Formula  Symmetry  Case  Method  Remark  Result  expt.
V<sub>2</sub>O<sub>5</sub> (divanadium pentoxide)  I4/mmm  at 5 GPa  MS2  -  density of states within about 0.2 eV of the Fermi energy 0.243 states/eV per atom  -
FePtSi<sub>4</sub>  R-3m  -  r2SCAN  -  cell volume per atom 14.1 A^3/atom  -
BiSbTe<sub>3</sub>  R3m  -  HSE06  -  calculated bandgap 0.34 eV  -
B<sub>2</sub>NP  P3m1  -  PBE  -  stiffness matrix element C13 55.85 GPa; stiffness matrix element C33 642.1 GPa; stiffness matrix element C44 166.1 GPa; Hill-averaged Poisson ratio 0.165; H<sub>V</sub> (empirical estimate) 27.80 GPa; isotropic aggregate V<sub>P</sub> 12.13 km s⁻¹  -
CaPd2As2  I4/mmm  -4.5% biaxial strain in the (001) plane  PBEsol  -  cell volume per atom 17.9 A^3/atom  -
InTe (indium(II) telluride)  R3m  -  LDA  doubtful: it includes the strain energy of another functional's geometry  E<sub>form</sub> -0.27 eV atom⁻¹  InTe (I4/mcm): formation enthalpy -17.2 kcal/mol, or -0.373 eV/atom (298 K)
Ga<sub>4</sub>AsSb<sub>3</sub>  Amm2  -  PET-MAD-S 1.6 (machine-learned potential)  -  cell volume per atom 27.4 A^3/atom  -
Sn<sub>2</sub>Si<sub>4</sub>C<sub>3</sub>Ge<sub>3</sub>  P3m1  -  r²SCAN+rVV10  doubtful: it includes the strain energy of another functional's geometry  E<sub>form</sub> 0.41 eV atom⁻¹  -
TiTeO<sub>4</sub>  Cmmm  -  PBEsol  -  calculated minimum vertical band gap 0.872 eV  -
PbHgS<sub>2</sub>  P3m1  on the lattice of PbCdS2  PBE  -  mean nearest-neighbour distance 2.645 Å; Hg-site bond length averaged over the 4 nearest neighbours 2.591 Å  -
Fe<sub>2</sub>MnO<sub>5</sub>  Cmcm  -  r2SCAN  -  total magnetic moment per atom 1.62 μ_B/atom  -
Li<sub>5</sub>AgCl<sub>6</sub>  C2/m  -  LDA  -  harmonic average of the effective mass of holes over crystal directions 1.596 m_e  -